First-principles data

RPBE predicts that ordered C-for-Si substitution (1 per 16 Si sites) in silicon in No. 227 (neutral Si15C supercell, space group F-43m, (111)[11-2] shear, all other stress components relaxed) has a true (Cauchy) shear stress when sheared by 1.4% of 0.78 GPa, a true (Cauchy) shear stress when sheared by 3.5% of 1.88 GPa, a true (Cauchy) shear stress when sheared by 7% of 3.54 GPa, a true (Cauchy) shear stress when sheared by 10.5% of 4.92 GPa, a true (Cauchy) shear stress when sheared by 14% of 5.85 GPa and a true (Cauchy) shear stress when sheared by 17.5% of 6.58 GPa. DFT (PBEsol) gives hexagonal gallium nitride in No. 186 (WZ, (11-20)[0001] shear loading, other σ_ij = 0) a true (Cauchy) shear stress when sheared by 1.4% of 1.28 GPa, a true (Cauchy) shear stress when sheared by 3.5% of 3.19 GPa, a true (Cauchy) shear stress when sheared by 7% of 6.35 GPa, a true (Cauchy) shear stress when sheared by 10.5% of 9.46 GPa, a true (Cauchy) shear stress when sheared by 14% of 12.5 GPa and a true (Cauchy) shear stress when sheared by 17.5% of 15.4 GPa. RPBE gives cubic niobium nitride in No. 225 (pure shear stress on the (001) plane in the [110] direction) (remark: in r2SCAN the structure is unstable, or nearly so, even before it's strained) a true (Cauchy) shear stress when sheared by 1.4% of 0.90 GPa, a true (Cauchy) shear stress when sheared by 3.5% of 2.41 GPa, a true (Cauchy) shear stress when sheared by 7% of 5.39 GPa, a true (Cauchy) shear stress when sheared by 10.5% of 7.83 GPa, a true (Cauchy) shear stress when sheared by 14% of 9.65 GPa and a true (Cauchy) shear stress when sheared by 15.8% of 9.95 GPa. DFT (r2SCAN) predicts that rhombohedral lithium niobate in No. 161 (LiNbO3-type crystal, [-1100] shear loading on (0001), cell otherwise free to relax) has a true (Cauchy) shear stress when sheared by 1.4% of 0.84 GPa, a true (Cauchy) shear stress when sheared by 3.5% of 2.22 GPa, a true (Cauchy) shear stress when sheared by 7% of 4.78 GPa, a true (Cauchy) shear stress when sheared by 10.5% of 7.26 GPa, a true (Cauchy) shear stress when sheared by 14% of 9.39 GPa and a true (Cauchy) shear stress when sheared by 17.5% of 10.8 GPa.